Computed values

r2SCAN-D4/SMD//B3LYP-D4 with no outer waters run on aqueous half-reaction [Ir(OH)5(H2O)]⁻ + H⁺ + e⁻ ⇌ [Ir(OH)4(H2O)2]⁻ (remark: the same calculation in ωB97M-V/SMD missed its lab check; the method's mean absolute error on like measurements is 0.26 V) finished: standard electrode potential vs SHE = -0.18 V
DFT (LDA) run on polar orthorhombic (Pca21) Hf0.5Zr0.5O2 with Ba on 3.12% of the cation sites and compensating vacancies on 1.56% of the O sites, (111) film at +3% biaxial strain, one quasi-random Zr16Hf15BaO63 cell, single domain, axis 1 the long one and 3 along the polarization as counted from fluorite (remark: not checked against measurements; functionals disagree widely) finished: piezoelectric charge constant d33,f of a clamped film, perpendicular to the film plane = 0.38 pm/V
hybrid DFT (HSE06) run on near-interfacial V_O in an amorphous Al2O3/InGa3Zn2O8 bilayer, both layers amorphous, 0.3 Å into the amorphous InGa3Zn2O8 from interface 1, at a site bonded to 1 Al + 1 Ga + 1 Zn (remark: one site in one model; this method missed its lab check) finished: isotropic Ga-69 hyperfine coupling constant of the atom with the largest spin density, charge state +1 = 1178.4 MHz
scalar-relativistic r2SCAN run on an isolated pair of neutral Rb and Ba atoms, lowest electronic state found, spin-unrestricted finished: ⟨S²⟩ at 0.35 Å = 0.77, ⟨S²⟩ at 0.4 Å = 3.76, ⟨S²⟩ at 0.45 Å = 0.75, ⟨S²⟩ at 0.5 Å = 0.76, ⟨S²⟩ at 0.6 Å = 1.90, ⟨S²⟩ at 0.7 Å = 0.76
rev-vdW-DF2//r2SCAN+rVV10 run on (100) AgCl, reaction Ag(acac)* → Ag vacancy + Ag(acac)(g) at a top Ag atom (originally bonded to 4 Cl), 1.81 nm² cell (remark: not checked against measurements; the whole slab distorted, so it may not be the real surface) finished: desorption energy (E_des) of the etch product = 2.30 eV
LAK on r2SCAN geometries run on low-density a-InGaZnO4 (ρ = 4.75 g/cm³), O atom (bonded to 2 In and 2 Zn; 2.97 Å from the defect) at an O vacancy (charge +2; the missing O was bonded to 1 In and 3 Zn; nearest metals In at 2.0 Å, Zn at 2.0 Å, Zn at 2.3 Å, Zn at 3.1 Å and Zn at 3.2 Å) (remark: such values missed their lab check; a learned potential made the glass; the sign means little, as η is near 1) finished: ¹⁷O C_Q = 2.48 MHz
hybrid DFT (HSE06) run on baddeleyite-type hafnia, nickel at the hafnium position (Ni_Hf), charge 0, spin 1, about C1 symmetry, nucleus: Hf with 7 O at 2.04 to 2.25 Å, 3.82 Å from the atom with the most spin (remark: hardly checked against measurements for such a metal; the ground state is unsure; the isotropic part lacks core polarization) finished: ¹⁷⁷Hf A-tensor eigenvalue of smallest magnitude = -7.50 MHz, ¹⁷⁷Hf A-tensor eigenvalue of intermediate magnitude = -7.86 MHz, largest-magnitude principal value of the ¹⁷⁷Hf hyperfine tensor = -8.64 MHz
LC-ωPBE-D3(BJ)/SMD//B3LYP-D4 with no outer waters run on aqueous conversion of [Ga(NH2OH)(OH)(H2O)4]²⁺ (octahedral, singlet, ligand bound by 1 O on N, protonated at amine N) to [Ga(NH2OH)(OH)(H2O)3]²⁺ (trigonal bipyramidal, singlet, ligand bound by 1 O on N, protonated at amine N), balanced by liquid water; ligand, in any protonation state: hydroxylamine (remark: not checked against measurements) finished: Gibbs energy change under standard-state conditions at 25 °C = 19.0 kJ mol⁻¹